Computed values

formula & symmetry & case & functional & remark & result \\
\hline
wurtzite Al₀.₆₇Sc₀.₃₃N alloyed with Zn at 4.17% of the metal sites and O at 4.17% of the non-metal sites & - & cell and ions relaxed to zero stress, one Al₃₀Sc₁₆Zn₂N₄₆O₂ SQS cell, single ferroelectric domain & DFT (PBEsol) & not checked against measurements & elastic stiffness coefficient c11 (Voigt notation) 290 GPa; elastic stiffness coefficient c12 (Voigt notation) 152 GPa; elastic stiffness coefficient c13 (Voigt notation) 130 GPa; elastic stiffness coefficient c33 (Voigt notation) 168 GPa; elastic stiffness coefficient c44 (Voigt notation) 96 GPa \\
the reaction Ir(acac)(CO)2* + O* → Ir(CH3C(O)CC(CH3)O)(CO)2* + OH* on Ir(111) precovered with 7.4 O per nm² & - & 1.61 nm² cell, acac: acetylacetonate & harmonic transition-state theory on RPBE//rev-vdW-DF2 & may be too fast, as any rise to the separated fragments isn't counted & 200 °C forward rate constant per site at unit coverages, log10(k/s⁻¹) -12.5; 300 °C forward rate constant per site at unit coverages, log10(k/s⁻¹) -8.3; 400 °C forward rate constant per site at unit coverages, log10(k/s⁻¹) -5.3 \\
the gas-phase dissociative ionization e⁻ + GaI → Ga + I⁺ + 2 e⁻ & - & - & PBE0-D3(BJ)//ωB97X-D3(BJ) & not checked against measurements & thermochemical onset at 0 K 13.85 eV \\
amorphous-phase Nb₂O₅ & - & one He atom, most stable site in a single supercell, center 2.78 Å from the nearest unperturbed host atom, shortest guest–host distance d(He–O) = 2.81 Å & r²SCAN+rVV10 & not checked against measurements; a learned potential made the glass & dissolution energy (referenced to the free gas, negative if favorable) -0.03 eV; ZPE correction to the solution energy 0.03 eV \\
extra Cd atom in OSG (SiCOH) in which one quarter of the bridges are CH₂ & - & defect charge +2, EF at mid-gap, mean over cells (lowest-energy site in each) & r2SCAN meta-GGA & not checked against measurements; the glass is a bond-switching model & solution energy relative to bulk Cd 4.15 eV; solution energy referenced to the isolated Cd atom 3.08 eV \\
4H-SiC & P6₃mc & complex formed by interstitial O and interstitial N, 4H polytype, charge 0, spin 1/2, about Cs symmetry, nucleus: Si with 1 O at 1.81 Å, 1 N at 1.83 Å and 3 C at 1.88 to 1.92 Å, 1.83 Å from the atom with the most spin & r²SCAN on HSE06 geometries & this charge is never the stable one & spin density integrated over the atom's Voronoi cell 0.001 electrons \\
gas-phase reaction Mo(C6H6)2 → Mo(C6H6) + C6H6 & - & - & rev-vdW-DF2//PBE0-D3(BJ) & not checked against measurements & reaction enthalpy at 298 K 344.9 kJ/mol \\
clean β-Si₃N₄(0001) slab & - & band of the umbrella of CH3 bonded to N (4 modes per cell) at the reacting site after the step Hf(NEtMe)4 → Hf(NEtMe)3* + NEtMe*, supercell cross-section 1.5 nm² & r²SCAN+rVV10 & the product may have lower forms & assigned motion's contribution to the vibrational band 68 % \\